Calculated properties

| Compound | Symmetry | Case | Theory | Remark | Result |
|---|---|---|---|---|---|
| clean Ru(0001) | - | reaction HfCp(NMe2)3 → Hf(C5H5)(NMe2)2* + NMe2* (HfCp(NMe2)3 = (cyclopentadienyl)tris(dimethylamido)hafnium) at a full inhibitor layer of acetylacetone (enol) (bound by Hacac → C5H7O2* + ½ H2; 2.5 per nm²), less one molecule per cell,, 1.57 nm² cell, gas at 10 Pa | transition-state theory on optB88-vdW//r²SCAN+rVV10 | not checked against measurements; from a constrained structure, not a true saddle; with estimated vibrations | log10[k(250 °C)/s⁻¹] for the adsorbed precursor state reacting -7.4 |
| bare Si(100) slab with p(2×2) dimer buckling | - | Si atom (in SiH3; bonded to 3 H, and to Si of the surface) of reacted SiH4 (split into SiH3 (on Si) and H (on Si)), coverage 0.85 per nm² | HSE06 ΔSCF on r²SCAN+rVV10 geometries | its lab check passed, but had no case like this; other products may be lower | Si 2p3/2 binding energy (referenced to the vacuum level of the adsorbate-free surface, calibrated to one measured line) 105.29 eV; Si 2p3/2 core-level shift with respect to the substrate line 1.00 eV |
| HfO₂(1̄11) (monoclinic, hydroxylated, 2.3 terminal OH nm⁻² + 2.3 bridging OH nm⁻²) | - | O atom (bonded to C and Si) of intact adsorbed SiPh(OMe)3, coverage 0.76 per nm² | r²SCAN+rVV10 | - | interatomic distance between bonded O and C atoms 1.41 Å; interatomic distance between bonded O and Si atoms 1.68 Å; height relative to the topmost heavy atom of the surface before adsorption 2.5 Å |
| aqueous [CrF(OH)2(H2O)3] | - | octahedral, quartet | ωB97M-V/SMD//B3LYP-D4 with no outer waters | - | HOMO level -9.505 eV; E_LUMO (possibly a diffuse state) 0.598 eV; continuum-model energy of solvation -157.4 kJ mol⁻¹; electric dipole moment (μ) 3.29 D |
| diffusion of the N self-interstitial along the (11-22) twin boundary in WC-type TaN | - | - | RPBE | not checked against measurements | migration barrier E_m, [11̄00] direction 1.59 eV; migration barrier E_m, [112̄3̄] direction 0.35 eV; lowest activation energy for migration along the boundary minus that in the bulk -2.07 eV; migration barrier in the easiest direction minus the bulk's, plus the segregation energy -6.86 eV |
| dissociative electron attachment to gas-phase LuCl₂ yielding LuCl⁻ + Cl | - | - | CCSD(T)//ωB97X-D3(BJ) | not checked against measurements | reaction threshold energy from thermochemistry at 0 K 3.95 eV |
| Mo₃Al | Pm3̄n | ruthenium incorporated on the molybdenum sublattice (Ru(Mo)) | r²SCAN + defect scattering theory | not checked against measurements | Δρ_0/c in the dilute limit 13.9 μΩ cm per at.% |
| amorphous 2:1:3 indium-gallium-zinc oxide | - | Zn atom (bonded to 4 O; 3.99 Å from the defect) at interstitial H (charge -1; as H on metal; nearest metals In at 1.8 Å, In at 2.5 Å, In at 2.9 Å, In at 3.2 Å and Zn at 3.3 Å) | r2SCAN meta-GGA | such values missed their lab check; a learned potential made the glass; usually not the lowest form at this charge | C_Q(⁶⁷Zn) 24.8 MHz; EFG asymmetry parameter η 0.73 |
| CaSi | Cmcm | jump of one host Si atom into a neighboring Si vacancy, 2.44 Å jump with fractional vector 0, -0.14, -0.5 | RPBE + a wind-force scattering model | the same calculation in r2SCAN missed its lab check | wind effective valence times resistivity, K, with the current parallel to the atomic jump (negative sign for a wind force along the electron flow) -419 micro-ohm cm |
| H⁻ + SiH₂(CF₃) dissociation channel of isolated SiH₃(CF₃)⁻ | - | - | ωB97M-V//ωB97X-D3(BJ) | not checked against measurements; the ion is at best metastable | 0 K dissociation energy 2.72 eV |
| aqueous reaction with reactants HF and SiCl(OSiH₃)₃ and products SiFCl(OSiH₃)₂ and SiH₃(OH) | - | undissociated molecules at 1 mol/L in pure water, no explicit solvent | r²SCAN-D4/SMD//B3LYP-D4 | checked against only a few measurements; the continuum hydrates HF too weakly | ΔG_rxn at 25 °C -22.8 kJ mol⁻¹ |
| (101) surface of α-cristobalite SiO₂ with a single-silanol density of 4.9 nm⁻² | - | ordered monolayer of the aminosilane C15H36N2Si (O-H* + R-SiMe2(NMe2) → O-SiMe2R* + HNMe2, R = 11-aminoundecyl), 2.45 molecules per nm², 2 per cell | r²SCAN+rVV10 on rev-vdW-DF2 geometries | this kind of calculation missed its lab check; such changes were mostly too negative | surface-dipole contribution to the work function change on coating (vacuum-level step, no band bending) -1.52 eV |
| Al₇BN₈ | Cm | arsenic incorporated on the boron sublattice (As(B)), an ordered alloy | r2SCAN meta-GGA | this charge state isn't settled | shortest As–N bond length, q = -4 1.98 Å; off-center displacement of As (charge state -4) 0.21 Å |
| Cl adatom on clean TiN(100) | - | coverage 0.86 per nm² | r²SCAN+rVV10 | - | net atoms-in-molecules (Bader) charge on the adsorbate -0.71 e; change in surface work function due to the adsorbate 0.93 eV; absolute value of the Hirshfeld magnetic moment on the adsorbate 0.00 Bohr magnetons |
| gaseous CoF(CO)3 | - | name: tricarbonylfluorocobalt | ωB97M-V//ωB97X-D3(BJ) | a ground state's spin is unsure; spin-contaminated | ΔE_relax (anion, neutral geometry → anion geometry) -0.56 eV |
| bare Rh(111) | - | Mo atom (in MoO2; bonded to 2 O, and to 3 Rh of the surface) of the adsorbed product of the step MoO2Cl* → MoO2* + Cl* (earlier: MoO2Cl2 dissociates at its bond to Cl), coverage 1.01 per nm² | r²SCAN ΔSCF on r²SCAN+rVV10 geometries | not checked against measurements; the product may have lower forms; less sure for a transition metal in a compound | Mo 3d5/2 XPS chemical shift vs. Mo bonded to 2 O and 2 Cl in MoO₂Cl₂ vapor with the adsorbate-free surface's work function added -5.56 eV; initial-state effect on the Mo 3d5/2 XPS shift from Mo bound to 2 O and 2 Cl in the free MoO₂Cl₂ molecule, vacuum-referenced by adding the adsorbate-free surface's work function -1.90 eV; final-state (screening) part of the Mo 3d5/2 shift (relative to Mo bonded to 2 O and 2 Cl in gaseous MoO2Cl2, after adding the adsorbate-free surface's work function) -3.66 eV |
| gas-phase dissociation SeH(vinyl) → Se(vinyl) + H | - | - | PBE0-D3(BJ)//ωB97X-D3(BJ) | not checked against measurements | bond dissociation energy (BDE) at 0 K 3.00 eV |
| Ga-Zn-O in the amorphous phase (Ga:Zn at. ratio 5:1) | - | Ga atom (bonded to 5 O; 3.72 Å from the defect) at an O vacancy holding two H (charge 0; as two H on metals; the missing O was bonded to 3 Ga; nearest metals Ga at 1.6 Å, Ga at 2.0 Å, Ga at 2.1 Å, Ga at 3.5 Å and Ga at 3.5 Å) | r2SCAN meta-GGA | not checked against measurements; a learned potential made the glass; with the core hole its sign may differ | initial-state Ga 1s binding energy relative to the average for gallium in the defect-free film -0.33 eV; Ga 1s binding energy shift without final-state effects, relative to the same atom in the absence of the defect -0.39 eV |
| gas-phase dissociative electron attachment e⁻ + Mo(iPrCp)H2 → Mo(iPrCp)H + H⁻ | - | - | r²SCAN-D4//ωB97X-D3(BJ) | not checked against measurements; a ground state's spin is unsure | reaction threshold energy from thermochemistry at 0 K 2.15 eV |
| phosphosilicate glass (PSG) with P:Si = 1:8 (Si₃₂P₄O₇₄ model) | - | one Ne atom, at one cell's bottleneck, in a ring of 10 Si, 1 P and 11 O atoms, centred 2.21 Å from the nearest atom of the undisturbed glass, closest contact Ne to O 2.41 Å | rev-vdW-DF2 on r²SCAN+rVV10 geometries | not checked against measurements; the glass is a bond-switching model | E_TS − E_gas for permeation (TS: highest point of the easiest path through the glass, gas: free-gas reference state) 0.44 eV; diffusion energy barrier ΔE_diff (top of the easiest pathway through the glass, with the lowest-energy site as zero) 0.55 eV |
| tantalum disilicide | P6₂22 | silver impurity atoms dissolved, rich limits set by the pure elements or spontaneous vacancies, ignoring other compounds | PBEsol on r²SCAN geometries | the same calculation in r2SCAN missed its lab check | equilibrium E_a for Si-vacancy-assisted diffusion from the ground-state site, Ta-rich 2.31 eV; activation energy for Si-vacancy-mediated diffusion at equilibrium under Si-rich conditions, referenced to the most stable site 3.20 eV |
| Mo(cyclo-C(CHCH₃)CHCHCHCHCH)* → Mo* + cyclo-C(CHCH₃)CHCHCHCHCH* on Mo(111) | - | - | optB88-vdW//rev-vdW-DF2 | the same calculation in rev-vdW-DF2 missed its lab check; a much lower path may exist; an earlier saddle may be higher; no saddle, and the path may rise further | barrier along the proposed path, relative to the adsorbed reactant 1.24 eV |
| clean Cu(111) | - | bis(ethylcyclopentadienyl)ruthenium adsorbed on a full inhibitor layer of 1,3-dimethylimidazol-2-ylidene (bound by IMe → C5H7N2* + ½ H2; 3.4 per nm²), 1.48 nm² cell | r²SCAN+rVV10 | - | shortest distance from the molecule's Ru to an inhibitor's H 3.07 Å; Ru height of the precursor above the pristine layer's top heavy atom 2.7 Å; Bader net charge of the adsorbate -0.01 e |
| In-Zn-O in the amorphous phase (In:Zn at. ratio 1:3) | - | O atom (bonded to 2 In and 2 Zn at 1.90 to 2.18 Å), defect-free, quenched sample 3 | LAK on r²SCAN geometries | such values missed their lab check; a learned potential made the glass; the sign means little, as η is near 1 | electric quadrupole coupling constant C_Q of the O-17 nucleus -1.83 MHz |
| spinel CuRh₂S₄ | Fd3̄m | r2SCAN structure | DFT (PBEsol) | - | ρ₀λ figure of merit in the constant-mean-free-path approximation 25.7 ×10⁻¹⁶ Ω m² |
| Sn on In's site beside a vacancy of Se in free-standing monolayer InSe | - | - | rev-vdW-DF2 | not checked against measurements | binding energy E_b for neutral defects (energy cost of separating the pair) 0.54 eV |
| amorphous InGaZnO₄ (a-InGaZnO₄) | - | Ga atom (bonded to 5 O; 2.46 Å from the defect) at interstitial H (charge -1; as a hydroxyl; nearest metals Zn at 2.4 Å, Ga at 2.5 Å, Ga at 2.7 Å, Zn at 2.9 Å and Zn at 2.9 Å) | r2SCAN meta-GGA | such values missed their lab check; a learned potential made the glass; it may ionize in a larger cell; metals trap two of the electrons, and in HSE06 such forms are almost never as stable as charge +1 | C_Q (e²qQ/h) of ⁷¹Ga -15.4 MHz; EFG asymmetry parameter η 0.76 |
| polar orthorhombic (Pca21) ZrO2 with Y on 6.25% of the cation sites and compensating vacancies on 1.56% of the O sites | - | (001) film at -2% biaxial strain, one quasi-random Zr30Y2O63 cell, uniform polarization reversal with oxygen crossing the cation planes, through Pbcm | r²SCAN+rVV10 | - | transition-state cell volume normalised by the number of cation sites 33.07 Å^3; calculated band gap E_g (at the transition state) 3.34 eV |
| amorphous TiO₂ with 4.1 OH/nm² | - | reaction O-H* + Hf(NMe2)4 → O-Hf(NMe2)3* + HNMe2 (Hf(NMe2)4 = tetrakis(dimethylamido)hafnium) at a full inhibitor layer of aniline (bound by aniline + OH* → C6H6N* + H2O; 2.7 per nm²), less one molecule per cell,, 1.46 nm² cell, gas at 10 Pa | transition-state theory on rev-vdW-DF2//r²SCAN+rVV10 | not checked against measurements; from a constrained structure, not a true saddle; one patch of a glass that a learned potential made; with estimated vibrations | Arrhenius activation energy referenced to the adsorbed state at 250 °C 0.64 eV; log10[k(250 °C)/s⁻¹] for the adsorbed precursor state reacting 7.0; log10 of the backward rate constant (s⁻¹) at 250 °C 0.3; log10 of the reaction probability at 250 °C 0.0 |
| saddle point for O migration into the Al-terminated (110) surface of Al₃Ta | - | 1.4 O atoms/nm², between its most stable site on the surface and that up to 2.15 Å deep | rev-vdW-DF2 | - | perpendicular height of oxygen measured from the outermost atoms of the clean surface -1.03 Å; shortest d(O–Al) 1.85 Å; shortest d(O–Ta) 2.07 Å; AIM atomic charge q_O -1.73 e |
| non-crystalline AlF₃ | - | reaction Al* + F* + Al(CH3)3(g) → Al(CH3)* + AlF(CH3)2(g) at a top Al atom (originally bonded to 5 F), 1.39 nm² cell | RPBE//r²SCAN+rVV10 | not checked against measurements; one site of one small amorphous model | ligand-uptake reaction energy -0.25 eV |
| fcc iridium | - | fluorine at an interstitial site (Fᵢ), in the lowest form on its migration path | DFT (PBEsol) | this method missed its lab check | elastic dipole P, with P_ij = P δ_ij (positive for expansion of the host) 33.4 eV |